Calculated properties

RPBE ΔSCF on r²SCAN+rVV10 geometries gives a C atom (bonded to H and 2 C; one of 5 alike) of intact adsorbed SiPh(OMe)3 on clean Cu(111) (adsorbed at a surface density of 0.67 × 10¹⁴ per cm²) (remark: its lab check passed, but had no case like this) a core-level C 1s binding energy (from the Fermi level, calibrated to one measured line) of 284.27 eV.
r²SCAN ΔSCF on r²SCAN+rVV10 geometries gives a C atom (in C6H12NSi2; bonded to H and Si, and to 3 Ti of the surface; one of 3 alike) of reacted SiMe3(NHSiMe3) (split into C6H12NSi2 (on Ti) and 7 × H (on Ti)) on clean Ti(0001) (adsorbed at a surface density of 0.84 × 10¹⁴ per cm²) (remark: its lab check passed, but had no case like this; other products may be lower) a core-level C 1s binding energy (from the Fermi level, calibrated to one measured line) of 282.24 eV.
HSE06 ΔSCF on r²SCAN+rVV10 geometries predicts that a C atom (bonded to H, C and N; 2.3 Å above the adsorbate-free surface's top heavy atom) of intact adsorbed imidazole on TiO2(001) (anatase, hydroxylated, terminal OH at 4.7 nm⁻²) (adsorbed at a surface density of 0.78 × 10¹⁴ per cm²) (remark: the real surface's full reconstruction is left out) has a core-level C 1s binding energy (from the vacuum level of the adsorbate-free surface, calibrated to one measured line) of 291.63 eV.
HSE06 ΔSCF on r²SCAN+rVV10 geometries gives a C atom (bonded to 3 H and Al; C-Al 2.01 Å; one of 2 alike) of intact adsorbed AlMe3 on β-Si3N4 (10-10) facet functionalized with NH2 at 4.5/nm² and NH at 4.5/nm² (adsorbed at a surface density of 0.76 × 10¹⁴ per cm²) (remark: its lab check passed, but had no case like this) a core-level C 1s binding energy (from the vacuum level of the adsorbate-free surface, calibrated to one measured line) of 287.45 eV.